Simulation summary

Q: What does PBEsol give for a freestanding sheet of WMoS₄?
A: The ionization energy is 5.88 eV.

Task: estimate the AM05 result for PbRuS₄ in Cmmm.
Answer: average DOS within approximately ±0.4 eV of the Fermi level 0.999 states/eV per atom and maximum local spin moment 0.000 μB

Task: estimate the LDA result for Ga₂SbF in P-6m2.
Answer: average DOS within approximately ±0.2 eV of the Fermi level 0.215 states/eV per atom

Task: estimate the HSE06 result for Sr₂HfZrO₆ in I4/m ((001) in-plane biaxial strain of +1.6%).
Answer: calculated bandgap energy 5.40 eV

Q: What does LDA give for CeOSe in F-43m (remark: without LO-TO splitting)?
A: The maximum zone-center phonon frequency (no LO-TO splitting) is 235 cm^-1.

Task: estimate the revPBE result for Hf2MoCN2 in P3m1.
Answer: calculated bandgap energy 0.00 eV

Q: What does PBE give for BiTiO₃ in Pm-3m (at p = 4 GPa)?
A: The atomic volume is 12.2 Å3/atom.

Q: What does r²SCAN give for Mo₄SeTe₇ in P3m1?
A: The hole eff. mass (directional harmonic avg.) is 1.473 m_e.